Computed values

According to revPBE+D3(BJ), In2GaAlS6 (P-6m2) (under an applied pressure of 2 GPa) has a calculated band gap Eg of 0.51 eV.

At the PBE+D3(BJ) level, SnReSSe3 (P3m1) ((0001) biaxial strain, ε∥ = -3%, ε⊥ = 0) shows a calculated band gap Eg of 0.00 eV.

According to DFT (PBEsol), Pb5S2Se3 (Immm) (at 0.5 GPa) (remark: doubtful: the gap is so narrow that the bands may be crossed or inverted) has a calculated band gap Eg of 0.07 eV.

At the HSE06@PBE level, InGa2P3 (P3m1) (-2% [0001] uniaxial strain) shows a calculated band gap Eg of 1.80 eV.